With G0W0 with the Bethe-Salpeter equation (from r²SCAN), we obtain for rhombohedral HgBaO<sub>2</sub> (R-3m) a calculated optical bandgap at the G0W0/BSE level of 3.65 eV, a G0W0-BSE energy of the first direct exciton of 3.73 eV and a calculated exciton binding energy included in the optical gap of 0.97 eV.
With r2SCAN, we obtain for monoclinic AuHgSeF (P2<sub>1</sub>/m) a calculated direct gap E<sub>g</sub>^dir of 2.37 eV.
With HSE06, we obtain for Sc2UO6 (P42/mnm) a calculated direct gap E<sub>g</sub>^dir of 4.00 eV, a ρ<sub>calc</sub> of 6.12 g/cc and a signed distance to the hull of all other phases (positive above) of -11 meV per atom.
Calculations on monoclinic AgAsIn₂Te₂ (Cc, No. 9) (temperature: 300) with r²SCAN+rVV10 yield a phonon thermal conductivity along the c axis at 300 K from r2SCAN Boltzmann transport calculations of 1.99 W/(m K).